{"compound": "Nb₂SiC", "space_group": "P6₃/mmc, #194", "method": "DFT (r2SCAN)", "shortest Nb–C bond length [angstrom]": 2.21, "shortest Nb–Si bond length [angstrom]": 2.65}
{"compound": "Sr₂CuZrS₅", "space_group": "Cmc2₁, #36", "method": "hybrid DFT (HSE06)", "calculated band gap [eV]": 0.00}
{"compound": "Ti₆NbRu₅", "space_group": "Immm, #71", "method": "DFT (r2SCAN)", "Vzz at the Nb nucleus [×10²¹ V/m²]": -1.33, "Nb quadrupolar asymmetry parameter ηQ": 0.49, "magnitude of CQ(Nb) [MHz]": 10.3, "highest NQR transition frequency for Nb [MHz]": 1.68}
{"compound": "ScAgSn", "space_group": "P-62m", "method": "DFT (r2SCAN)", "shear modulus [GPa]": 42.0, "tensile modulus [GPa]": 108, "Poisson coefficient": 0.29, "volumetric mass density [g/cm3]": 7.05, "incompressibility K [GPa]": 87.0, "A^U": 0.17}
{"compound": "Ca2YMg2", "space_group": "Cmmm", "method": "DFT (r2SCAN)", "average net Bader charge per Ca atom [e]": 0.90, "average net Bader charge per Y atom [e]": 0.89, "average net Bader charge per Mg atom [e]": -1.35}
{"compound": "YAl₄Sn", "space_group": "F4̄3m, #216", "system": "119Sn Mössbauer effect", "method": "DFT (r2SCAN)", "Sn isomer shift δ (vs. CaSnO₃ or SnO₂) [mm/s]": 2.56, "nuclear quadrupole splitting of Sn [mm/s]": 0.00}
{"compound": "Zr₂TcPd", "space_group": "Fm3̄m, #225", "method": "DFT (r2SCAN)", "plasma energy ħω_p [eV]": 5.28, "square root of the mean-square Fermi velocity [×10⁵ m/s]": 5.14, "resistivity–mean free path product (ρλ) [×10⁻¹⁶ Ω m²]": 9.36}
{"compound": "CeFe₃(BO₃)₄", "space_group": "R32, #155", "method": "r2SCAN+U", "K0 [GPa]": 176}